{"compound": "the gas-phase ligand exchange Si(CH2CH3)3(CH3) + Zn(C2H5)2 → Si(CH2CH3)4 + Zn(C2H5)(CH3)", "method": "ωB97X-D3(BJ)", "bond length r(Si–C) (reactant 1, reacting bond) [Å]": 1.88, "Mayer's bond order for the reacting silicon-carbon bond in the first-listed reactant": 1.16, "Hirshfeld stockholder charge of the first reactant's silicon atom [e]": 0.37, "separation between the Zn and C atoms of the second reactant's reacting bond [Å]": 1.96, "Mayer bond order of the reacting Zn-C bond in the second reactant": 0.97, "q_Hirshfeld(Zn) in reactant 2 [e]": 0.48}
{"compound": "second transition state in the aqueous cleavage of the Si-C bond of Si(OSiH3)(OH)2-CH3 (a cluster model of a low-k organosilicate) by OH⁻ with N(CH3)4⁺", "system": "3 further explicit waters, etchant at 1 mol/L, its parts already together, associative path; at this point: Si-C breaks and H transfer", "method": "B3LYP-D4/C-PCM", "silicon–carbon separation along the bond to the leaving group [Å]": 2.710, "imag. freq. (abs. value) [cm⁻¹]": 496}
{"compound": "transition state of the gas-phase reaction Al(CH3CH(CH3)O)(CH3)2 + SiCl(OSiH3)3 → Al(CH3CH(CH3)O)(CH3)Cl + Si(CH3)(OSiH3)3", "system": "singlet path; second reactant: a molecular model of a chloride; surface modeled: silica", "method": "ωB97X-D3(BJ)", "remark": "another of the model's groups binds in the highest saddle, which may lie too low", "Si-C distance (forming bond) [Å]": 1.89, "MBO of the forming Si–C bond": 1.10}
{"compound": "intermediate in the aqueous oxidation of the Si-C bond of Si(OSiH3)2(OH)-CH3 (a cluster model of a low-k organosilicate) by H2SO5", "system": "3 further explicit waters, etchant at 1 mol/L, its parts already together, multistep oxidation; at this point: adduct", "method": "B3LYP-D4/C-PCM", "silicon–carbon separation along the bond to the leaving group [Å]": 1.853}
{"compound": "transition state of the gas-phase ligand exchange Ni(CH2CHCH2)Cp + SiCl(CH3)3 → NiCpCl + Si(CH2CHCH2)(CH3)3", "system": "S = 1 pathway", "method": "ωB97X-D3(BJ)", "Si-C distance (forming bond) [Å]": 2.58, "MBO of the forming Si–C bond": 0.32}